crystal; symmetry; method; result
CsAs2Se4; P-1, No. 2; r2SCAN+rVV10; "zz component of the Cs electric-field-gradient tensor in its principal axis system -5.59 ×10²¹ V/m²; asymmetry parameter η of the Cs EFG tensor 0.25; Cs NQCC (absolute value) 0.463 MHz; highest-frequency Cs NQR line 0.099 MHz"
PaRuPH; P4/nmm, No. 129; r2SCAN meta-GGA; "absorption cross section per unit volume of a small sphere in water from 400 to 700 nm 9.4 μm²/μm³; absorption cross section per unit volume of a small sphere in water from 700 to 1350 nm 4.7 μm²/μm³"